Simulation summary

free-standing (001) slab of tetragonal (P42/nmc) ZrO₂ with 6 cation layers, indexed on a 3.6 × 3.6 × 5.2 Å cell, with 2 × (O added as a peroxide) on each face per 26 Å² cell / HSE06 on r2SCAN+rVV10 geometries (remark: not checked against measurements; the bare film is only metastable) / surface peroxide formation energy E_f per extra O atom (bare slab reference, O₂ reservoir, negative if favorable): 0.570 eV / ionisation energy minus that of the adsorbate-free film (taken from the bulk valence band edge, mean of both sides): 0.27 eV